First-principles data

Formula, Symmetry, System, Method, Remark, Result
InAl5Se4S2, -, freestanding sheet, DFT (PBE), -, formation energy -0.72 eV/atom
In2SeS, #156, "freestanding sheet, layer count 3", PBEsol+D3(BJ), doubtful, valence band maximum below the vacuum level 5.94 eV
Al2Ga, #15, "(001) slab, film thickness 4.6 Å", DFT-LDA, doubtful, mean density of states in a window of roughly ±0.2 eV centred on E_F 0.457 states/eV per atom
B2 MnV, -, "(110) slab, film thickness 8.0 Å", DFT-LDA, doubtful, mean density of states in a window of roughly ±0.2 eV centred on E_F 1.040 states/eV per atom
CuSeS, #29, -, PET-OMAD-S (machine-learned potential), -, formation energy -0.14 eV/atom
YSi2NbO8, #82, "F at the O position (site 1 of 2), substituted fraction x = 1/16", DFT (PBEsol), -, cell length a 4.800 Å; c 10.57 Å; average distance from the dopant site to its nearest neighbor 1.962 Å; ΔV/V (per-atom volumes) 2.486 %
alpha-quartz germanium dioxide, -, "(0001) slab, film thickness 9.4 Å", DFT-LDA, -, electron affinity (EA) 5.51 eV
barium monoferrite (Fe2BaS4), #87, "neutral vacancy on the Fe sublattice, 28-atom cell, μ_i = μ_i(pure element)", SevenNet-0 (machine-learned potential), -, defect formation enthalpy ΔH_f 2.25 eV
titanium nitride, -, "thin (11-20)-oriented layer, thickness ≈ 7 Å, Mo substituted for the outermost Ti", DFT (PBEsol), -, work function Φ 4.42 eV
SnSi2Ge3, #44, -, AM05, -, calculated band gap 0.34 eV
SnSi5C6, #157, -, DFT (PBE), -, bulk modulus B 196 GPa
rock salt hafnium nitride, #225, "(001) slab, film thickness 13.6 Å", DFT (PBE), -, mean density of states in a window of roughly ±0.2 eV centred on E_F 0.277 states/eV per atom